Computed values

| formula | space group | case | method | remark | result |
|---|---|---|---|---|---|
| ZrTa5Al2C4 | P-3m1 | Ti substituting for Ta (site 3 of 3), 1 in 20 | HSE06 | - | energy of substitution -0.68 eV |
| Au3Cu | Pm-3m | Pd substituting for Cu, 1 in 8 | PBEsol | - | energy of substitution -0.16 eV |
| orthorhombic In4AlP3As2 | Imm2, no. 44 | neutral P monovacancy (next to 2 Al and 2 In), supercell size: 30 atoms | HSE06 | doubtful: the moment doesn't fit the electron count, so bands are partly filled on this k-mesh | theoretical largest gap near E_F 0.905 eV; theoretical E_LUMO − E_HOMO 0.000 eV; total spin moment per cell 0.501 Bohr magnetons; highest spin moment of any atom 0.074 Bohr magnetons |
| rhombohedral Sc8C3O | R-3m, no. 166 | neutral native C interstitial, supercell size: 48 atoms | r2SCAN | - | maximum host-atom displacement 0.100 Å |
| Hf2Ta3VC6 | P3m1 | Sc substituting for Hf (site 2 of 2), 1 in 8 | HSE06 | - | near-Fermi-level density of states (DOS, window half-width ≈ 0.4 eV) 0.219 states/eV per atom |
| orthorhombic MgAg2TeSe4 | Imma, no. 74 | neutral antisite Se on the Ag sublattice (site 1 of 2), supercell size: 32 atoms | HSE06 | doubtful | near-Fermi-level density of states (DOS, window half-width ≈ 0.4 eV) 0.146 states/eV per atom |
| tetragonal Mn2NiPd | P4/mmm, no. 123 | - | BEEF-vdW | - | net magnetic moment μ 2.17 μB/atom |
| CsCoF3 | P63/mmc | (11-20) surface, 9.3 Å film | PBEsol | - | net magnetic moment μ 0.60 μB/atom |
| Cs2VF4 | I4/mmm | (001) surface, 7.3 Å film | vdW-DF2 | not the ground state; doubtful: the k-mesh, or the interpolation on it, may be too coarse | net magnetic moment μ 0.42 μB/atom |
| tetragonal Ta3WMo2(110) surface | P4/mmm, no. 123 | 6.8 Å thick film | r2SCAN | - | mean NN distance 2.753 Å; film thickness (nucleus to nucleus) 4.511 Å; closest atom–atom distance 2.736 Å |
| tetragonal Cu6MnO8 | I4/mmm, no. 139 | substitutional Bi impurity at the Cu site, 1 out of 12 | PBEsol | doubtful: the result may have an error that comes from the set-up or the analysis | highest spin moment of any atom 3.429 Bohr magnetons |
| cubic Nb3Co | Pm-3n, no. 223 | - | PBEsol | - | theoretical band gap E_g 0.00 eV |